Compound & Symmetry & Case & experiment & Functional & Result \\
\hline
jacutingaite (HgPt₂Se₃) & - & - & density 10.9 g/cm³ (jacutingaite, synthetic) & DFT-r2SCAN & density 10.65 g/cm3; energy relative to the most stable decomposition products -47 meV/atom; energy of cohesion 3.67 eV/atom; electronic density of states at the Fermi level N(EF) 0.12 per eV per atom \\
M-type LuTaO4 & C2/c & - & LuTaO4 (phase not stated): density 9.75 g/cm³ & DFT-r2SCAN & density 9.82 g/cm3; energy of cohesion 7.46 eV/atom \\
hexagonal Cd1 Pb1 Se2 & No. 186 & nonmagnetic calculation & - & r2SCAN+rVV10 & density 6.76 g/cm3; energy of cohesion 3.11 eV/atom \\
monoclinic O4 Rh1 V1 & No. 14 & - & - & DFT-r2SCAN & density 5.98 g/cm3; energy relative to the most stable decomposition products -21 meV/atom; energy of cohesion 5.41 eV/atom \\
tetragonal LiMn₂O₄ & - & - & LiMn2O4 (spinel, Fd-3m): density 4.1 g/cm³ & r2SCAN+U & density 4.28 g/cm3; energy relative to the most stable decomposition products 34 meV/atom; electronic density of states at the Fermi level N(EF) 0.40 per eV per atom \\
cubic Ru1 Sn1 & No. 198 & - & - & DFT-r2SCAN & density 10.65 g/cm3; energy relative to the most stable decomposition products 90 meV/atom; energy of cohesion 4.81 eV/atom \\
monoclinic Fe1 Na2 Ni1 O4 & No. 10 & - & - & DFT-r2SCAN & density 4.66 g/cm3; energy relative to the most stable decomposition products 39 meV/atom; energy of cohesion 4.42 eV/atom; electronic density of states at the Fermi level N(EF) 0.10 per eV per atom \\
monoclinic Ag2 K1 La1 Te4 & No. 9 & - & - & r2SCAN+rVV10 & density 6.36 g/cm3; energy of cohesion 3.58 eV/atom \\